Task: estimate the r2SCAN result for an N vacancy with added H and F near the interface of Al2O3 on GaN(0001) (1.5 Å into the GaN from interface 1, the Ga face, (0001), of GaN against Al2O3) (remark: one site in one model; includes a wider rearrangement of the stack; an unsure charge correction; not checked against measurements).
Answer: energy released on binding free H and F atoms, with the system held at charge -3 throughout 7.85 eV